interstitial Ga near the interface of amorphous SiO2 on amorphous InGaZnO4 (model 2), 0.5 Å into the amorphous InGaZnO4 from interface 2, bonded to 5 O at charge +3, bonded to 1 In + 3 O at charge +1 | HSE06 (remark: one site in one model; one charge is only metastable; the glass itself may hold the carrier; includes a wider rearrangement of the stack; the defect moves or rebonds away from this site; not converged with the cell's size; its depth differs with its charge; this method missed its lab check) | (+3/+1) charge transition level above the VBM of amorphous InGaZnO4 2.84 eV | CTL (+3/+1) depth below the a-InGaZnO4 CBM -0.22 eV | (+3/+1) charge transition level above the VBM of amorphous SiO2 3.57 eV | CTL (+3/+1) depth below the a-SiO2 CBM 3.90 eV
substitutional Zn on an Hf site near the amorphous HfO2/amorphous InGaZnO4 interface, site in the amorphous HfO2 film, 1.3 Å off interface 2, CN = 6 (O) | HSE06 (remark: one site in one model; a metastable level; this method missed its lab check) | (-1/-2) charge transition level above the VBM of amorphous InGaZnO4 1.86 eV | CTL (-1/-2) depth below the a-InGaZnO4 CBM 0.77 eV | (-1/-2) charge transition level above the VBM of amorphous HfO2 1.36 eV | CTL (-1/-2) depth below the a-HfO2 CBM 4.19 eV
near-interfacial V_O defect with one S atom added, a-Al2O3 on a-InGaZnO4, 0.7 Å from interface 2 on the amorphous InGaZnO4 side | r2SCAN (remark: one site in one model; a metastable level in HSE06; the glass itself may hold the carrier; the passivant doesn't stay bonded at the defect; includes a wider rearrangement of the stack; an unsure charge correction; its depth differs with its charge; the same calculation in HSE06 missed its lab check) | (+5/+4) charge transition level above the VBM of amorphous InGaZnO4 0.89 eV